Simulation summary

- BaRuAsF in P4/nmm: DFT (r2SCAN) CIELAB lightness 70, color coordinate a* 4, b* 13, CIELAB chroma 14
- Ga4Pd3Ca2Si in #115: DFT (r2SCAN) CIELAB lightness 81, color coordinate a* 2, b* 10, CIELAB chroma 10
- CuRu3Hf4 in #47: DFT (r2SCAN) CIELAB lightness 77, color coordinate a* 1, b* 8, CIELAB chroma 8
- WNb3Ta4 in #53: DFT (r2SCAN) CIELAB lightness 75, color coordinate a* 1, b* -2, CIELAB chroma 2
- Ni4VNb4P4 in #87: DFT (r2SCAN) CIELAB lightness 77, color coordinate a* 1, b* 2, CIELAB chroma 2
- ScZr2In in I4/mmm: DFT (r2SCAN) CIELAB lightness 80, color coordinate a* 4, b* 1, CIELAB chroma 4
- ZnAg3Mg4 in #166: DFT (r2SCAN) CIELAB lightness 94, color coordinate a* -1, b* -1, CIELAB chroma 1
- Au4MgCa3 in #123: DFT (r2SCAN) CIELAB lightness 83, color coordinate a* -2, b* 4, CIELAB chroma 5
- Ir2B in #43: DFT (r2SCAN) CIELAB lightness 79, color coordinate a* -1, b* 4, CIELAB chroma 4
- Ga2Zn2MgCa in #164: DFT (r2SCAN) CIELAB lightness 82, color coordinate a* 0.00, b* -4, CIELAB chroma 4
- Al2ZnCuLa in #44: DFT (r2SCAN) CIELAB lightness 79, color coordinate a* 1, b* 1, CIELAB chroma 1
- Cu4Sc3Si2 in #189: DFT (r2SCAN) CIELAB lightness 77, color coordinate a* 0.00, b* 0.00, CIELAB chroma 0.00
- GaZn2Ni3 in #123: DFT (r2SCAN) CIELAB lightness 78, color coordinate a* 1, b* 17, CIELAB chroma 17
- TaNbFe in I4mm: DFT (r2SCAN) CIELAB lightness 81, color coordinate a* 2, b* 0.00, CIELAB chroma 2
- In2AgZr2 in #12: DFT (r2SCAN) CIELAB lightness 77, color coordinate a* 1, b* 0.00, CIELAB chroma 1
- Mo2WNb3 in #74: DFT (r2SCAN) CIELAB lightness 79, color coordinate a* 2, b* -2, CIELAB chroma 3
- Ni9WSc2 in #123: DFT (r2SCAN) CIELAB lightness 83, color coordinate a* -2, b* 0.00, CIELAB chroma 2
- cubic Laves phase Fe2Sc: DFT (r2SCAN) CIELAB lightness 81, color coordinate a* 3, b* 6, CIELAB chroma 6
- Al5AuRu4 in #123: DFT (r2SCAN) CIELAB lightness 70, color coordinate a* -3, b* -1, CIELAB chroma 3
- Au4AgMg5 in #123: DFT (r2SCAN) CIELAB lightness 94, color coordinate a* -1, b* 0.00, CIELAB chroma 1
- AuCu2Pt in #65: DFT (r2SCAN) CIELAB lightness 84, color coordinate a* 0.00, b* 6, CIELAB chroma 6
- RhOsCsP2 in #119: DFT (r2SCAN) CIELAB lightness 69, color coordinate a* 1, b* -1, CIELAB chroma 2
- Rh4CaP2 in #136: DFT (r2SCAN) CIELAB lightness 84, color coordinate a* 0.00, b* 2, CIELAB chroma 2
- SrRhSn5 in P4/mmm: DFT (r2SCAN) CIELAB lightness 83, color coordinate a* -1, b* 0.00, CIELAB chroma 1